Computed values

- densified a-SiO₂, reaction Si-O + HCl → Si-Cl + H-O of one molecule with one Si-O bond, transition-state structure at one low-product-energy Si–O bond of 1.65 Å, attacked Si with 4 O neighbours, leaving O with 2 Si neighbours, bond angle 123° to it at the leaving O: r2SCAN+rVV10 (remark: the glass is a bond-switching model) imaginary frequency (rest of the glass fixed) 419 cm^-1, interatomic distance from the attacked Si center to the leaving-group O 1.78 angstrom, Si(attacked)–Cl(molecule) distance 2.49 angstrom, Cl(molecule)–H(transferred) distance 1.40 angstrom, distance of the transferred hydrogen atom from the leaving oxygen atom 1.40 angstrom